Calculations on SrPbAlNbO6 [F-43m] with r2SCAN yield a density of 7.10 g/cm³ and a cohesive energy of 5.99 eV/atom. With r2SCAN, we obtain for tetragonal Li2BeSi2 [I41/amd, tetragonal] a density of 2.00 g/cm³, a cohesive energy of 3.42 eV/atom and a states at Fermi level of 0.031 per eV per atom. Calculations on Cu2ICl [P-3m1] with r2SCAN+rVV10 yield a density of 5.41 g/cm³, an energy above competing phases of 70 meV/atom and a cohesive energy of 3.10 eV/atom. With r2SCAN, we obtain for KBaBi2O6 [Fm-3m] a density of 7.36 g/cm³, an energy above competing phases of -3 meV/atom, a cohesive energy of 4.11 eV/atom and a states at Fermi level of 0.07 per eV per atom. Calculations on rhombohedral LiAsF6 [R-3, rhombohedral] with r2SCAN+rVV10 yield a density of 3.70 g/cm³, an energy above competing phases of -141 meV/atom and a cohesive energy of 3.88 eV/atom. With r2SCAN+rVV10, we obtain for Cs2GeCl2F4 [I4/mmm] a density of 4.12 g/cm³, an energy above competing phases of 14 meV/atom and a cohesive energy of 3.92 eV/atom. With r2SCAN+U, we obtain for cubic In5Cr3O12 [I213, cubic] a density of 6.46 g/cm³ and an energy above competing phases of 62 meV/atom. With r2SCAN+rVV10, we obtain for rhombohedral Zr3Al2C4 [R-3m, rhombohedral] a density of 5.60 g/cm³, an energy above competing phases of 66 meV/atom, a cohesive energy of 6.98 eV/atom and a states at Fermi level of 0.16 per eV per atom. With r2SCAN+rVV10, we obtain for NaAsF6 [R-3] a density of 3.45 g/cm³, an energy above competing phases of -187 meV/atom and a cohesive energy of 3.81 eV/atom. With r2SCAN, we obtain for rhombohedral YTh2Pd2 [R-3, rhombohedral] a density of 9.84 g/cm³, an energy above competing phases of 80 meV/atom, a cohesive energy of 5.45 eV/atom and a states at Fermi level of 1.10 per eV per atom. Calculations on trigonal Cs3Sb2Br9 [P-3m1, trigonal] with r2SCAN+rVV10 yield a density of 4.41 g/cm³ and a cohesive energy of 2.87 eV/atom. Calculations on monoclinic Na3ScAl2F12 [C2, monoclinic] with r2SCAN yield a density of 2.59 g/cm³, an energy above competing phases of 53 meV/atom and a cohesive energy of 5.03 eV/atom.